H|Si4|Cl at −2% strain with 16.5×10¹² holes per cm²
functional: Quantum ESPRESSO (PBE, charged gate)
applied gate bias: -1.21 V
capacitance-equivalent thickness (CET): 1.77 nm

CN|Si4|Br at +2% strain with 23.6×10¹² electrons per cm²
functional: VASP (PBE, rigid bands)
applied gate bias: -1.46 V
capacitance-equivalent thickness (CET): 1.80 nm

H|Si1Ge1|CH3 at −1.5% strain with 25×10¹² electrons per cm²
functional: VASP (PBE, rigid bands)
applied gate bias: 3.26 V
capacitance-equivalent thickness (CET): 1.65 nm

H|Si4|Cl at −2% strain with 19.7×10¹² holes per cm²
functional: DFT-r2SCAN
applied gate bias: -1.64 V
capacitance-equivalent thickness (CET): 1.78 nm

CH3|Ge4|H with 11.5×10¹² holes per cm²
functional: Quantum ESPRESSO (PBE, charged gate)
applied gate bias: 0.119 V
capacitance-equivalent thickness (CET): 1.71 nm

H|Ge3|H at +1% strain with 6×10¹² holes per cm²
functional: our DFT code (LDA, rigid bands)
applied gate bias: -0.585 V
capacitance-equivalent thickness (CET): 1.79 nm